DFT results

Compound & Symmetry & Functional & Result \\
\hline
W$_2$Zn$_3$Ca$_3$O$_{12}$ & Ia$\bar{3}$d & HSE06 & computed direct band gap 4.42 eV; computed band gap including spin-orbit coupling 4.37 eV \\
thallium fluoride-I & P4/nmm & HSE06 & computed direct band gap 3.72 eV \\